Simulation summary

HfTiC2 [R-3m] by r2SCAN → atomic volume 11.3 Å3/atom